Calculated properties

| compound | symmetry | method | ΔH_f [eV atom⁻¹] |
|---|---|---|---|
| cubic Sc2HgIn | No. 225 | SevenNet-0 (machine-learned potential) | -0.5 |
| rhombohedral AgZn2Ga | No. 160 | LDA | 0.0 |